First-principles data

## one extra In atom in 7% F fluorosilicate glass (SiOF), charge state +3, averaged over the lowest-energy site in each cell
r2SCAN meta-GGA results
remark: the glass is a bond-switching model
Bader charge of In: 2.10 e
net spin moment: 0 μB

## bond scission of adsorbed CH3CH that gives CH3C* and H* on nickel (111)
r2SCAN+rVV10//rev-vdW-DF2 results
remark: not checked against measurements
reaction energy (each species adsorbed separately): -0.53 eV

## Pca2_1 Hf0.5Zr0.5O2 (101) slab in vacuum (8 cation layers), polar axis: c, ordering: alternate Hf and Zr planes, adsorbate loading per face: 4 H2O per 37 Å²
r2SCAN+rVV10 results
remark: not checked against measurements; it may have no barrier to the lower form; some molecules are loosely bound and turn easily; sensitive to the arrangement of H; only metastable; the k-mesh can miss a band edge
electron affinity (from the bulk band edge, polarization's positive face): -0.09 eV
electron affinity (from the bulk band edge, polarization's negative face): 2.15 eV

## gaseous Hf(OH)2, name: dihydroxohafnium
CCSD(T)//ωB97X-D3(BJ) results
remark: not checked against measurements
vertical ionization energy: 7.08 eV
adiabatic ionization energy: 6.73 eV
adiabatic electron affinity: 0.15 eV
anion vertical detachment energy: 0.31 eV